Calculated properties

Compound, System, Method, Remark, Result
a free-standing (110) film of 8 cation layers cut from polar orthorhombic (Pca21) HfO2, "polar axis c, with 3 H2O taken up on each face per 36 Å² cell", PBEsol on r²SCAN+rVV10 geometries, not checked against measurements; sensitive to the arrangement of H, vacuum-level difference ΔE_vac between the two sides (absolute value) 0.01 eV
"slab model of the orthorhombic Pbcn ZrO2 (111) surface (free-standing, 5 cation layers)", "indexed on a 5.0 × 5.6 × 5.2 Å cell, with 2 × (O replaced by NH) on each face per 48 Å² cell", r²SCAN+rVV10, not checked against measurements; the Pbcn crystal isn't quite a minimum; it may have no barrier to the lower form; sensitive to the arrangement of H; only metastable, "vacuum-level difference ΔE_vac between the two sides (absolute value) 0.01 eV; ionisation energy minus that of the adsorbate-free film (taken from the bulk valence band edge, mean of both sides) -0.32 eV"